Computed values

compound; space group; system; experimental value; functional; remark; result
platinum (Pt); No. 225; (223)-oriented surface, vicinal to (111), no surface reconstruction; Pt (Fm-3m): work function = 5.65 eV (thermionic); LDA on rescaled PBEsol geometries; not checked against measurements; work function 5.97 eV
Co; P63/mmc; cleavage through a sheet of interstitial F in the (0001) plane, 4.78 F per nm² or 1 per 4 primitive cells of the plane, neutral cell, cut between atomic planes 1.98 Å apart, with F on the relaxed surface after cleaving; -; DFT-PBEsol; -; work function (of the face with F) 5.45 eV